Computed values

With RPBE//rev-vdW-DF2, we obtain for the elementary step MoO<sub>2</sub>(CH<sub>3</sub>)Br* + * → MoO<sub>2</sub>Br* + CH<sub>3</sub>* on Mo(111) (remark: this method puts whole depositions too far uphill) a reaction energy for separately adsorbed reactants and products of -0.42 eV. With optB88-vdW//r2SCAN+rVV10, we obtain for the reaction [C3H7O]* + HfCp(NMe2)3 → NMe2* + [C3H7O]Hf(C5H5)(NMe2)2 (HfCp(NMe2)3 = (cyclopentadienyl)tris(dimethylamido)hafnium) at a full inhibitor layer of isopropanol (bound by iPrOH → C3H7O* + ½ H2; 3.8 per nm²) on Ru(0001) (clean surface) (cell footprint 1.57 nm²) (remark: not checked against measurements) a reaction energy from the separated reactants to the adsorbed products of -1.02 eV.